Simulation summary

crystal  case  theory  remark  standard ΔG at 25 °C [kJ mol⁻¹]
aqueous conversion of [Ni(HO2)(H2O2)(O2)(H2O)3] (octahedral, quartet, ligand bound by 2 O and 1 OH, protonated at O ×2 and coordinated O) to [Ni(HO2)(H2O2)(O2)(H2O)2] (octahedral, doublet, ligand bound by 3 O and 1 OH, protonated at O ×2 and coordinated O)  balanced by liquid water; ligand, in any protonation state: peroxide  LC-ωPBE-D3(BJ)/SMD//B3LYP-D4 with no outer waters  not checked against measurements; a ligand is largely a radical, so the oxidation state is only formal  16.1
aqueous conversion of [Hg(C2H4NO2)2(H2O)2] (distorted octahedral, singlet, ligand bound by 2 amine N and 2 carboxyl O) to [Hg(C2H4NO2)2] (seesaw, singlet, ligand bound by 2 amine N and 2 carboxyl O)  balanced by liquid water; ligand, in any protonation state: glycinate  ωB97M-V/SMD//B3LYP-D4 with no outer waters  not checked against measurements  -16.3